Computed values

Q: What does RPBE ΔSCF on r2SCAN+rVV10 geometries give for a surface Ru atom (bonded to H and 9 Ru, and to C of the adsorbate; 1.2 Å below the adsorbate-free surface's top heavy atom) beside reacted AlHMe2 (split into CH4Al (on O and Ru) and CH3 (on Ru)) on Ru(0001)-p(2×2)-O (θ = 1/4, hcp sites) (θ = 0.99 nm⁻²) (remark: its lab check passed, but had no case like this; other products may be lower)?
A: The Ru 3d5/2 core-level binding energy (CLBE, Fermi-level reference, aligned to one measured peak) is 279.66 eV and the ruthenium 3d5/2 core-electron binding energy shift (ΔCEBE) from the same level in the substrate is -0.34 eV.